Calculated properties

| compound | space group | system | functional | result |
|---|---|---|---|---|
| MgTl2Se4 | R-3m | - | HSE06+D3(BJ) | theoretical E_g (direct) 0.716 eV |
| IrLiRb2Br6 | No. 164 | +2.4% biaxial strain in the (11-20) plane | DFT (r2SCAN) | atomic volume 32 A^3/atom |